Q: What does DFT (r2SCAN) give for hexagonal Re₂B₂C [P6₃/mmc] (rich: C)?
A: The surface energy of the lowest termination of the easiest face at the C-rich limit is 3.38 J/m² and the work function of the lowest termination of the easiest face at the C-rich limit is 5.14 eV.

Q: What does DFT (r2SCAN) give for hexagonal Re₂BC [P6̄m2]?
A: The surface energy of the lowest termination of the easiest face at the C-rich limit is 3.39 J/m² and the work function of the lowest termination of the easiest face at the C-rich limit is 4.38 eV.

Task: estimate the DFT-PBEsol result for hexagonal Re₇CN₂ [P6̄m2] (rich: C).
Answer: surface energy of the lowest termination of the easiest face at the C-rich limit 1.34 J/m² and work function of the lowest termination of the easiest face at the C-rich limit 6.65 eV

Task: estimate the DFT (r2SCAN) result for hexagonal HfTa₂V₂C₄As [P6₃/mmc] (rich: C).
Answer: surface energy of the lowest termination of the easiest face at the C-rich limit 0.99 J/m² and work function of the lowest termination of the easiest face at the C-rich limit 5.52 eV